DFT results

diamond cubic Si in Fd-3m, Zn on Si's site next to Zn on Si's site, charge +1, spin 1/2, about C2h symmetry, nucleus: Si with 4 Si at 2.34 to 2.36 Å, 2.34 Å from the atom with the most spin, mean of 4 alike / HSE (remark: probably depends on the cell's size; sensitive to the k-mesh) / atomic spin population (Voronoi partitioning) 0.011 electrons / p-projected spin magnetization within the atom's PAW sphere 0.004 electrons / d-orbital spin population in the atom's PAW sphere 0.002 electrons
a-InGaZnO (In:Ga:Zn = 10:1:1), O atom (bonded to 2 In, 1 Ga and 1 Zn; 2.78 Å from the defect) at an O vacancy holding two H (charge +2; as one H on metal and a hydroxyl; the missing O was bonded to 3 In and 1 Zn; nearest metals In at 1.9 Å, In at 2.3 Å, Zn at 2.6 Å, In at 2.8 Å and In at 3.4 Å) / r²SCAN (remark: not checked against measurements; a learned potential made the glass; without the cell's charged background, about 0.2 eV higher per unit of positive charge; with the core hole its sign may differ) / initial-state chemical shift of the O 1s binding energy from its mean in the defect-free film -0.45 eV / initial-state O 1s core-level shift (CLS) from the same atom's binding energy in the pristine structure 0.03 eV
diffusion of the Co vacancy along the Σ5 (310)[001] symmetric tilt grain boundary in fluorite CoSi2 / RPBE (remark: not checked against measurements) / migration barrier Em, [001] direction 2.43 eV / migration barrier Em, [1-30] direction 3.12 eV / excess migration barrier over bulk for the easiest direction 0.11 eV / migration barrier in the easiest direction minus the bulk's, plus the segregation energy -0.96 eV
gas-phase reaction [YF3]2 → 2 YF3 / a collision-limit estimate on PBE0-D3(BJ) (remark: not checked against measurements) / upper bound on log10(k∞/s⁻¹) at 200 °C -8.6 / upper bound on log10(k∞/s⁻¹) at 300 °C -3.9 / upper bound on log10(k∞/s⁻¹) at 400 °C -0.6
Pt_2 on monolayer h-BN, lowest-energy structure found, unreacted with the surface / GGA-PBEsol (remark: the same calculation in r2SCAN+rVV10 missed its lab check) / Eb/n relative to isolated adatoms (positive = attractive) 0.64 eV / detachment energy of one atom to an isolated adatom 1.28 eV / E_form per atom (vs. bulk metal) 3.68 eV
SiClF3 on the silicon-terminated (021) surface of C49-phase TiSi2 (lattice parameters a < c < b) / detailed balance with unit sticking on optB88-vdW//rev-vdW-DF2 (remark: the same calculation in rev-vdW-DF2 missed its lab check on binding energies) / log10(k_des/s⁻¹) at 200 °C 12.8 / log10(k_des/s⁻¹) at 300 °C 13.2 / log10(k_des/s⁻¹) at 400 °C 13.4
W(110) (clean surface), reaction HfCpCl3 → Hf(C5H5)Cl2* + Cl* (HfCpCl3 = trichloro(cyclopentadienyl)hafnium) at a full inhibitor layer of acetylacetone (enol) (bound by Hacac → C5H7O2* + ½ H2; 2.7 per nm²), lateral cell area: 1.48 nm² / r²SCAN+rVV10 (remark: not checked against measurements) / ΔEr for forming the adsorbed products from the non-interacting reactants 1.02 eV
gas-phase ion-pair formation e⁻ + Sn(OH)(dmap) → Sn(OH)⁻ + dmap⁺ (rearranged) + e⁻, dmap: 1-dimethylamino-2-propoxo / B2GP-PLYP-D3(BJ)//ωB97X-D3(BJ) (remark: not checked against measurements) / thermochemical onset at 0 K 8.23 eV
reaction Mo((CH3)3CNH)(NH3)* → Mo((CH3)3CNH)(NH2)* + H* on Mo/N-terminated β-Mo2N(001) / RPBE//rev-vdW-DF2 (remark: this method puts whole depositions too far uphill; the program warned about an electronic state) / energy of reaction with all species adsorbed separately -0.91 eV
antipolar orthorhombic (Pbca) ZrO2 with Ge on 3.12% of the cation sites and uncompensated vacancies on 1.56% of the O sites, stress-free, one quasi-random Zr31GeO63 cell / GGA-PBEsol (remark: not checked against measurements) / energy difference from the polar Pca2_1 phase, E − E(Pca2_1) -5.2 meV per formula unit
dried amorphous SiO2 with 1.4 × 10¹⁴ free OH/cm² and strained, exposed surface Si, reaction SiH3Cl → SiH3* + Cl*, supercell area 1.45 nm², p_gas = 10 Pa / transition-state theory on HSE06-D3(BJ)//r²SCAN+rVV10 (remark: r2SCAN+rVV10 missed its lab check on sticking probabilities; one patch of a glass that a learned potential made; the slab has a lower form) / log10 of the net rate per site in s⁻¹ at 150 °C, for this reaction in the absence of competing ones -1.3 / log10 of the net rate per site in s⁻¹ at 250 °C, for this reaction in the absence of competing ones -1.0 / log10 of the net rate per site in s⁻¹ at 350 °C, for this reaction in the absence of competing ones -0.7 / log10 of the net rate per site in s⁻¹ at 450 °C, for this reaction in the absence of competing ones -0.5
Re adatom on free-standing graphene with a divacancy having 4 edge C atoms substituted by O, at its adsorption site / r²SCAN+rVV10 / net Bader charge of Re 1.43 e / Re magnetic moment (Hirshfeld) 2.35 Bohr magnetons / total magnetization 3 Bohr magnetons / shortest rhenium–oxygen distance 1.89 Å / shortest rhenium–carbon distance 1.92 Å